crystal, space group, method, result
triclinic Au5InPd4, "P-1, triclinic", DFT-r2SCAN, avg. Bader charge (Pd) -0.04 e; avg. Bader charge (Au) -0.15 e; avg. Bader charge (In) 0.93 e
tetragonal NSc2SnZr, "P4/mmm, tetragonal", DFT-r2SCAN, unscreened plasma frequency 3.80 eV; rms Fermi velocity ⟨v_F²⟩^(1/2) 3.35 ×10⁵ m/s; figure of merit ρ0λ 12.6 ×10⁻¹⁶ Ω m²; lowest Drude plasma frequency 3.54 eV; largest principal plasma frequency 4.26 eV; product of resistivity and electron mean free path along the most favourable axis 10.8 ×10⁻¹⁶ Ω m²
tetragonal PdTiV, "P4/nmm, tetragonal", DFT-r2SCAN, real relative permittivity (n² − k²) at 633 nm 3.6; imaginary dielectric function ε2(633 nm) 26
trigonal Mn2O6Sc, "P-31m, trigonal", r2SCAN+U, mean atomic volume 10.3 Å3/atom
orthorhombic CaCl2H6N2, "Imma, orthorhombic", r2SCAN+rVV10, elastic stiffness constant C11 45.1 GPa; elastic stiffness constant C12 10.6 GPa; elastic stiffness constant C13 15.2 GPa; elastic stiffness constant C22 29.9 GPa; elastic stiffness constant C23 15.1 GPa; elastic stiffness constant C33 26.3 GPa
CaSc3Se4, Cmmm, DFT-r2SCAN, interband imaginary permittivity ε″ at 3 eV 1.2; interband imaginary permittivity ε″ at 5 eV 7.7
hexagonal Cr3Mg2O8, "P6_3mc, hexagonal", r2SCAN+U, incompressibility 156 GPa
hexagonal AuInN2Zr4, "P-6m2, hexagonal", DFT-r2SCAN, unscreened Drude plasma energy 3.44 eV; minimum unscreened ħω_p over polarizations 2.26 eV; lowest plasmon energy 14.57 eV; plasmonic figure of merit −ε′/ε″ at 633 nm 0.18; solar absorptivity of the opaque material 44 %; visible light transmittance of a 10 nm film 29 %